Simulation summary

r²SCAN run on CaIn2S4 (calcium indium sulfide) (Cccm, orthorhombic) finished: rigidity modulus = 20.0 GPa, Young modulus = 51.5 GPa, Poisson's ratio ν = 0.29, mass per unit volume = 3.86 g cm⁻³, bulk modulus = 38.3 GPa, elastic anisotropy (universal index) = 1.4 [measured: CaIn2S4 (spinel, Fd-3m): density 4.1 g/cm³]
r2SCAN shifted to the HSE06 gap run on Sr2Pa(SH)S4 (Cmc21) finished: refractive index n (λ → ∞) = 2.34, electronic part of the relative permittivity (εel) = 5.46, refractive index at 589 nm = 2.51, birefringence in the long-wavelength limit = 0.167, birefringence at a wavelength of 589 nm = 0.215, direct absorption onset at α = 1 μm⁻¹ = 2.66 eV
r²SCAN run on Sr2Ag4Zn3In (P-4m2, tetragonal) finished: L* value = 92, CIE 1976 a* coordinate = -1, b* value = 5, chroma in the CIE L*a*b* colour space = 5
r²SCAN run on ScZnGe (P6_3/mmc, hexagonal) finished: shortest Zn–Ge distance = 2.45 angstrom, shortest Sc–Zn distance = 2.76 angstrom, shortest Sc–Ge distance = 2.87 angstrom